We ran OFR2 on a zinc substitutional on copper in Ag2CuSbTe4 (I-42m) (sublattice concentration 1/5) and found that its density of states within about 0.4 eV of the Fermi energy is 0.448 states/eV per atom.
When an aluminum substitutional on zinc (site 1 of 2) in MgCd3Zn2O6 (Pm) (sublattice concentration 1/4) is calculated with DFT-HSE06 (remark: doubtful: it includes the strain energy of another functional's geometry), the substitutional energy is -3.12 eV.
We ran PET-OMat-S (machine-learned potential) on a cadmium substitutional on silver (next to 4 Ag and 8 Al) in Ag3Al5 (P-4m2) (sublattice concentration 1/12) and found that its substitutional energy is 0.46 eV.
We ran MACE-MPA-0 (machine-learned potential) on Li2TeS3 (P21/c) and found that its atomic volume is 21.2 A^3/atom.